Relaxed structures from a DFT study of the reaction NH2N(CH3)2(g) → NH2* + N(CH3)2* (dissociative adsorption; NH2 goes to the Ga rest atom and N(CH3)2 to the Ga adatom) at an adatom and the nearest rest atom (bare Ga and bare Ga) on clean GaN(0001)-2×2 with Ga adatoms

They can include metastable forms and reference structures, such as a clean host or a free molecule. Learned potentials proposed many of the starting structures, and made any amorphous part.

A slab (B3C2F9Ga51H17N50), relaxed in r2SCAN+rVV10 with the first 45 atoms held:
132
Lattice="11.0051 0 0 -5.5026 9.5307 0 0 0 30" pbc="T T F"
F 3.091 1.156 6
F 8.459 2.099 6
F -0.544 3.099 6
F -2.412 4.332 6
F 2.956 5.276 6
F 4.958 6.276 6
F 3.091 7.509 6
F -2.546 8.453 6
F -0.544 9.453 6
B 3.668 0 6.457
B -1.834 3.177 6.457
B 3.668 6.354 6.457
H 9.171 0 6.987
H 0.917 1.588 6.987
H 6.42 1.588 6.987
H 3.668 3.177 6.987
H 0.917 4.765 6.987
H 6.42 4.765 6.987
H -1.834 6.354 6.987
H -4.585 7.942 6.987
H 0.917 7.942 6.987
N 3.668 0 7.997
N 9.171 0 7.997
N 0.917 1.588 7.997
N 6.42 1.588 7.997
N -1.834 3.177 7.997
N 3.668 3.177 7.997
N 0.917 4.765 7.997
N 6.42 4.765 7.997
N -1.834 6.354 7.997
N 3.668 6.354 7.997
N -4.585 7.942 7.997
N 0.917 7.942 7.997
Ga 1.834 0 8.635
Ga 7.337 0 8.635
Ga -0.917 1.588 8.635
Ga 4.586 1.588 8.635
Ga 1.834 3.177 8.635
Ga 7.337 3.177 8.635
Ga -0.917 4.765 8.635
Ga 4.585 4.765 8.635
Ga -3.668 6.354 8.635
Ga 1.834 6.354 8.635
Ga -0.917 7.942 8.635
Ga 4.585 7.942 8.635
N 1.824 0.006 10.575
N -0.907 1.583 10.576
N 4.587 1.595 10.577
N 1.831 3.172 10.567
N 7.331 3.182 10.579
N -0.914 4.769 10.578
N 4.593 4.759 10.579
N 1.824 6.357 10.579
N 7.333 6.351 10.571
N -0.909 7.939 10.579
N 4.589 7.951 10.578
N 1.835 9.526 10.571
Ga 3.662 0 11.209
Ga 9.175 0.008 11.229
Ga 6.421 1.59 11.218
Ga 3.663 3.178 11.226
Ga 9.174 3.17 11.212
Ga 0.92 4.761 11.226
Ga 6.419 4.763 11.245
Ga -1.833 6.355 11.218
Ga 3.668 6.353 11.202
Ga -4.582 7.949 11.226
Ga 0.917 7.942 11.245
Ga 0.916 1.587 11.253
N 6.428 1.587 13.149
N 3.665 6.35 13.144
N -1.847 9.529 13.149
N 9.174 0.013 13.165
N 0.917 1.59 13.205
N 3.654 3.179 13.158
N 9.176 3.164 13.156
N 0.924 4.755 13.16
N 6.42 4.765 13.211
N -1.839 6.358 13.153
N 0.918 7.945 13.211
N -4.578 7.95 13.16
Ga 7.356 0.029 13.818
Ga 4.586 1.587 13.79
Ga 7.358 3.148 13.812
Ga -0.918 4.762 13.789
Ga 4.55 4.761 13.807
Ga 1.847 6.324 13.806
Ga -3.657 6.384 13.811
Ga 4.585 7.943 13.789
Ga -0.952 7.95 13.807
Ga 10.086 1.59 13.862
Ga 1.836 3.181 13.859
Ga -3.664 9.527 13.853
N 4.598 1.588 15.66
N -0.924 4.768 15.669
N 4.579 7.939 15.669
N 7.35 0.023 15.792
N 10.085 1.589 15.823
N 1.84 3.194 15.811
N 7.351 3.153 15.788
N 4.556 4.764 15.778
N 1.842 6.329 15.779
N -3.661 6.378 15.783
N -0.946 7.944 15.778
N -3.662 9.514 15.807
Ga 6.416 4.763 16.093
Ga 0.913 7.943 16.093
Ga 0.946 1.588 16.383
Ga 3.678 0.022 16.532
Ga 6.394 1.589 16.549
Ga -1.824 3.197 16.519
Ga 3.678 3.155 16.531
Ga 0.891 4.765 16.524
Ga -1.833 6.348 16.512
Ga 3.67 6.359 16.512
Ga 6.394 7.944 16.523
Ga 3.679 9.511 16.518
Ga 4.545 1.589 18.184
Ga -0.947 4.823 18.172
Ga 4.556 7.885 18.171
N 0.671 1.59 18.431
H 0.062 0.77 18.586
H 0.062 2.411 18.582
N 1.746 1.592 19.417
H 1.78 3.673 19.566
H -3.715 9.043 19.567
C 1.672 0.382 20.215
C 1.668 2.803 20.214
H 0.724 0.3 20.773
H 0.719 2.882 20.772
H 2.5 0.397 20.924
H 2.496 2.791 20.924

A slab (B3C2F9Ga51H17N50), relaxed in r2SCAN+rVV10 with the first 45 atoms held:
132
Lattice="11.0051 0 0 -5.5026 9.5307 0 0 0 30" pbc="T T F"
F 3.091 1.156 6
F 8.459 2.099 6
F -0.544 3.099 6
F -2.412 4.332 6
F 2.956 5.276 6
F 4.958 6.276 6
F 3.091 7.509 6
F -2.546 8.453 6
F -0.544 9.453 6
B 3.668 0 6.457
B -1.834 3.177 6.457
B 3.668 6.354 6.457
H 9.171 0 6.987
H 0.917 1.588 6.987
H 6.42 1.588 6.987
H 3.668 3.177 6.987
H 0.917 4.765 6.987
H 6.42 4.765 6.987
H -1.834 6.354 6.987
H -4.585 7.942 6.987
H 0.917 7.942 6.987
N 3.668 0 7.997
N 9.171 0 7.997
N 0.917 1.588 7.997
N 6.42 1.588 7.997
N -1.834 3.177 7.997
N 3.668 3.177 7.997
N 0.917 4.765 7.997
N 6.42 4.765 7.997
N -1.834 6.354 7.997
N 3.668 6.354 7.997
N -4.585 7.942 7.997
N 0.917 7.942 7.997
Ga 1.834 0 8.635
Ga 7.337 0 8.635
Ga -0.917 1.588 8.635
Ga 4.586 1.588 8.635
Ga 1.834 3.177 8.635
Ga 7.337 3.177 8.635
Ga -0.917 4.765 8.635
Ga 4.585 4.765 8.635
Ga -3.668 6.354 8.635
Ga 1.834 6.354 8.635
Ga -0.917 7.942 8.635
Ga 4.585 7.942 8.635
N 1.825 0.005 10.576
N -0.907 1.583 10.575
N 4.587 1.594 10.578
N 1.831 3.171 10.567
N 7.329 3.181 10.579
N -0.913 4.77 10.577
N 4.593 4.758 10.579
N 1.824 6.356 10.579
N 7.333 6.352 10.571
N -0.91 7.94 10.579
N 4.591 7.95 10.578
N 1.834 9.526 10.571
Ga 3.661 -0.001 11.212
Ga 9.175 0.006 11.226
Ga 6.42 1.59 11.218
Ga -1.831 3.171 11.209
Ga 3.663 3.178 11.225
Ga 0.92 4.761 11.226
Ga 6.42 4.765 11.245
Ga -1.834 6.356 11.218
Ga 3.668 6.353 11.202
Ga -4.581 7.949 11.229
Ga 0.916 7.941 11.245
Ga 0.917 1.587 11.253
N 9.176 3.165 13.149
N 3.667 6.35 13.144
N -1.84 6.361 13.149
N 9.174 0.01 13.159
N 0.918 1.589 13.205
N 6.425 1.587 13.153
N 3.656 3.178 13.16
N 0.926 4.754 13.158
N 6.422 4.768 13.211
N 0.916 7.943 13.211
N -4.576 7.952 13.165
N -1.849 9.529 13.156
Ga 7.357 0.025 13.811
Ga 4.582 1.587 13.789
Ga 7.361 3.151 13.806
Ga -0.919 4.766 13.789
Ga 4.552 4.762 13.806
Ga 1.848 6.322 13.806
Ga -3.653 6.385 13.819
Ga -0.953 7.946 13.813
Ga 4.586 7.942 13.79
Ga 1.836 -0.001 13.863
Ga 10.082 1.59 13.853
Ga 1.836 3.181 13.858
N 4.591 1.585 15.67
N -0.924 4.777 15.658
N 4.585 7.935 15.67
N 7.354 0.019 15.783
N 10.068 1.586 15.806
N 1.845 3.19 15.81
N 7.353 3.154 15.778
N 4.559 4.76 15.779
N 1.848 6.329 15.777
N -3.655 6.377 15.793
N -0.946 7.943 15.788
N -3.667 9.529 15.823
Ga 6.42 4.763 16.093
Ga 0.916 7.939 16.092
Ga 0.899 1.612 16.382
Ga 3.68 0.02 16.52
Ga 6.414 1.587 16.511
Ga -1.82 3.198 16.529
Ga 3.68 3.154 16.524
Ga 0.894 4.764 16.528
Ga 3.673 6.358 16.514
Ga 6.396 7.943 16.521
Ga 3.682 9.509 16.524
Ga -1.821 6.332 16.552
Ga 4.651 1.592 18.173
Ga -0.89 4.725 18.183
Ga 4.551 7.892 18.173
N 1.049 1.39 18.434
H 0.679 0.44 18.604
H 2.07 1.311 18.571
N 0.5 2.317 19.417
H 9.672 1.324 19.508
H 2.295 3.358 19.628
C -0.538 1.65 20.181
C 1.573 2.829 20.251
H -0.156 0.779 20.741
H 2.089 2.033 20.814
H -0.953 2.37 20.885
H 1.141 3.538 20.957

A slab (B3C2F9Ga51H17N50), relaxed in r2SCAN+rVV10 with the first 45 atoms held:
132
Lattice="11.0051 0 0 -5.5026 9.5307 0 0 0 30" pbc="T T F"
F 3.091 1.156 6
F 8.459 2.099 6
F -0.544 3.099 6
F -2.412 4.332 6
F 2.956 5.276 6
F 4.958 6.276 6
F 3.091 7.509 6
F -2.546 8.453 6
F -0.544 9.453 6
B 3.668 0 6.457
B -1.834 3.177 6.457
B 3.668 6.354 6.457
H 9.171 0 6.987
H 0.917 1.588 6.987
H 6.42 1.588 6.987
H 3.668 3.177 6.987
H 0.917 4.765 6.987
H 6.42 4.765 6.987
H -1.834 6.354 6.987
H -4.585 7.942 6.987
H 0.917 7.942 6.987
N 3.668 0 7.997
N 9.171 0 7.997
N 0.917 1.588 7.997
N 6.42 1.588 7.997
N -1.834 3.177 7.997
N 3.668 3.177 7.997
N 0.917 4.765 7.997
N 6.42 4.765 7.997
N -1.834 6.354 7.997
N 3.668 6.354 7.997
N -4.585 7.942 7.997
N 0.917 7.942 7.997
Ga 1.834 0 8.635
Ga 7.337 0 8.635
Ga -0.917 1.588 8.635
Ga 4.586 1.588 8.635
Ga 1.834 3.177 8.635
Ga 7.337 3.177 8.635
Ga -0.917 4.765 8.635
Ga 4.585 4.765 8.635
Ga -3.668 6.354 8.635
Ga 1.834 6.354 8.635
Ga -0.917 7.942 8.635
Ga 4.585 7.942 8.635
N 1.822 0.005 10.577
N -0.909 1.583 10.581
N 4.589 1.595 10.574
N 1.828 3.173 10.568
N 7.329 3.185 10.577
N -0.914 4.771 10.579
N 4.596 4.763 10.577
N 1.826 6.358 10.581
N 7.334 6.35 10.573
N -0.906 7.934 10.577
N 4.589 7.948 10.579
N 1.834 9.524 10.568
Ga 9.171 0.002 11.227
Ga 6.426 1.59 11.214
Ga 3.666 3.184 11.214
Ga 9.169 3.176 11.21
Ga 0.919 4.766 11.226
Ga -1.833 6.356 11.225
Ga 3.668 6.352 11.21
Ga -4.584 7.944 11.226
Ga -1.837 9.525 11.197
Ga 0.916 1.588 11.252
Ga 6.419 4.764 11.253
Ga 0.917 7.941 11.252
N 6.435 1.587 13.139
N 3.659 3.19 13.139
N -1.841 9.519 13.13
N 9.166 0.004 13.163
N 0.919 1.59 13.219
N 9.167 3.173 13.153
N 0.923 4.763 13.163
N 6.419 4.764 13.221
N 3.667 6.349 13.154
N -1.838 6.358 13.161
N -4.58 7.942 13.162
N 0.918 7.944 13.219
Ga 7.348 0.032 13.833
Ga 4.585 1.588 13.761
Ga 10.058 1.59 13.823
Ga 7.349 3.144 13.828
Ga 1.856 3.203 13.833
Ga -0.919 4.764 13.803
Ga 4.551 4.76 13.828
Ga 1.851 6.328 13.823
Ga -3.654 6.379 13.828
Ga -0.95 7.949 13.823
Ga 4.585 7.941 13.803
Ga -3.645 9.506 13.824
N 4.585 1.589 15.606
N -0.919 4.765 15.68
N 4.586 7.942 15.681
N 7.342 0.033 15.807
N 10.06 1.589 15.799
N 7.341 3.14 15.805
N 1.86 3.198 15.807
N 4.553 4.753 15.803
N 1.849 6.329 15.799
N -3.655 6.377 15.802
N -0.949 7.952 15.797
N -3.642 9.509 15.8
Ga 0.921 1.588 16.108
Ga 6.417 4.759 16.106
Ga 0.915 7.944 16.106
Ga 3.713 0.07 16.548
Ga -1.833 3.196 16.543
Ga 0.899 4.759 16.543
Ga -1.819 6.343 16.544
Ga 3.684 6.365 16.543
Ga 6.404 7.95 16.541
Ga 3.671 9.513 16.542
Ga 6.332 1.586 16.568
Ga 3.71 3.103 16.564
Ga -0.914 4.764 18.192
Ga 4.585 7.944 18.192
Ga 4.565 1.572 18.289
H -2.494 9.307 19.798
N 4.735 1.598 20.401
H 4.934 2.574 20.604
H 5.569 1.056 20.663
C -2.271 9.38 20.862
H -1.466 8.666 21.106
N 3.595 1.218 21.195
H -3.161 9.117 21.431
C 3.924 1.355 22.604
H 4.18 2.392 22.825
H 4.763 0.705 22.904
H 3.048 1.085 23.192
